Task: estimate the DFT (r2SCAN) result for Zn$_{3}$BN$_{3}$ [#194].
Answer: enthalpy of formation -0.34 eV/atom

Q: What does DFT (r2SCAN) give for LaFe$_{2}$Ga$_{6}$ [#123]?
A: The enthalpy of formation is -0.24 eV/atom.

Task: estimate the r2SCAN+U result for CuVO$_{4}$ [#11].
Answer: enthalpy of formation -1.58 eV/atom

Q: What does DFT (r2SCAN) give for Pd$_{2}$AuGaO$_{5}$ [#47]?
A: The enthalpy of formation is -0.72 eV/atom.

Q: What does DFT (r2SCAN) give for palmierite-type Ba$_{3}$Nb$_{2}$O$_{8}$?
A: The enthalpy of formation is -3.17 eV/atom.

Q: What does r2SCAN+rVV10 give for In20As9N11 [P21] (no spin)?
A: The enthalpy of formation is -0.18 eV/atom.

Q: What does DFT (r2SCAN) give for MgVCrCuZnSn [#12]?
A: The enthalpy of formation is -0.09 eV/atom.

Q: What does DFT (r2SCAN) give for Sr2Lu2O5 [P21/m]?
A: The enthalpy of formation is -3.45 eV/atom.